DFT results

formula & space group & system & functional & result \\
\hline
NaSrBO3 & P21/c & neutral B vacancy, 48-atom cell & HSEsol & computed energy separation between the highest filled and lowest empty states 2.203 eV; net spin magnetisation per cell 3 μB; largest on-site spin moment 0.990 μB \\
Sn5Ge10Si & P3m1 & neutral Sn interstitial, 48-atom cell & GAM & computed energy separation between the highest filled and lowest empty states 0.000 eV \\
HgCd$_3$Se$_2$Te$_2$ & Cmm2 & - & PBEsol & computed energy separation between the highest filled and lowest empty states 0.043 eV \\
ordered Hg$_{0.25}$Zn$_{0.75}$Se & P3m1 & - & PBEsol & computed energy separation between the highest filled and lowest empty states 0.197 eV \\